Simulation summary

ZnHg<sub>3</sub>STe<sub>3</sub> (space group R3m) by r2SCAN => lowest optical-branch frequency at the BZ center (negative for an imaginary mode) 15.00 cm⁻¹
alpha-Ti (space group P63/mmc) by HSE06 => lowest optical-branch frequency at the BZ center (negative for an imaginary mode) 59.94 cm⁻¹
cadmium silicon diphosphide chalcopyrite, ε_[100] = +1%, uniaxial by HSE06 => lowest optical-branch frequency at the BZ center (negative for an imaginary mode) 70.69 cm⁻¹
NiCoZrHf (space group Amm2), +2% (001) biaxial strain, out-of-plane dimension fixed by r2SCAN => lowest optical-branch frequency at the BZ center (negative for an imaginary mode) 104.7 cm⁻¹
C49 zirconium disilicide, at p = 12 GPa by PET-OMat-S (machine-learned potential) => lowest optical-branch frequency at the BZ center (negative for an imaginary mode) 173.4 cm⁻¹
AlPtHf (space group P6<sub>3</sub>/mmc), cell parameters taken from TiPtAl by r2SCAN => lowest optical-branch frequency at the BZ center (negative for an imaginary mode) 94.42 cm⁻¹
In2GaNAs2 (space group Imm2) by PBEsol => lowest optical-branch frequency at the BZ center (negative for an imaginary mode) 45.01 cm⁻¹
hexagonal WSi2 (space group P6222) by PET-MAD-S 1.6 (machine-learned potential) => lowest optical-branch frequency at the BZ center (negative for an imaginary mode) 152.6 cm⁻¹